Simulation summary

We ran r²SCAN on HSE06 geometries on a substitutional chromium impurity (Cr$_{Si}$) in diamond cubic silicon in Fd$\bar{3}$m (charge 0, spin 1, about Td symmetry, nucleus: Si with 4 Si at 2.35 to 2.36 Å, 3.87 Å from the atom with the most spin, mean of 12 alike) (remark: may be spin-contaminated; the isotropic part lacks core polarization) and found that its isotropic ²⁹Si hyperfine coupling a is -8.24 MHz and its axial ²⁹Si hyperfine coupling b (A∥ = a + 2b) is 0.00 MHz.